Computed values

KAg2AuO2 (space group #44); PBE; enthalpy of formation -0.22 eV atom⁻¹
Mo3HfS8 (space group #187); r2SCAN+D3(BJ); enthalpy of formation -1.14 eV atom⁻¹
InAlAsSb (space group #25); PBE; enthalpy of formation -0.22 eV atom⁻¹
Co2PtAl (space group #47); PBEsol; enthalpy of formation -0.28 eV atom⁻¹
SnPb3SSe2Te (space group #69); PBEsol; enthalpy of formation -0.46 eV atom⁻¹
IrNiSi2 (space group #31); PBEsol; enthalpy of formation -0.68 eV atom⁻¹
Mn3AlB2 (space group #194); PBE; enthalpy of formation -0.16 eV atom⁻¹
Y2ScInN4 (space group I-4m2); PET-MAD-S 1.6+D3(BJ) (machine-learned potential); enthalpy of formation -1.58 eV atom⁻¹